Simulation summary

compound & symmetry & theory & mean atomic volume [Å³/atom] \\
\hline
Ag16Mg7CdO32 & I-4 & HSE06 & 11.6 \\